Calculated properties

At the r2SCAN level, Ba3MgSb2O9 in P-3m1 shows a principal EFG component Vzz at the Mg site of -0.198 ×10²¹ V/m², an asymmetry parameter of the electric field gradient at Mg of 0.00, a magnitude of the Mg quadrupole coupling constant of 0.955 MHz, a maximum magnesium nuclear quadrupole resonance (NQR) frequency of 0.286 MHz, a principal EFG component Vzz at the Sb site of 5.40 ×10²¹ V/m² and an asymmetry parameter of the electric field gradient at Sb of 0.00. According to r2SCAN, NaBa3IrO6 in R-3c has a principal EFG component Vzz at the Na site of -1.78 ×10²¹ V/m², an asymmetry parameter of the electric field gradient at Na of 0.19, a magnitude of the Na quadrupole coupling constant of 4.47 MHz, a maximum sodium nuclear quadrupole resonance (NQR) frequency of 2.25 MHz, a principal EFG component Vzz at the Ba site of -13.7 ×10²¹ V/m² and an asymmetry parameter of the electric field gradient at Ba of 0.75.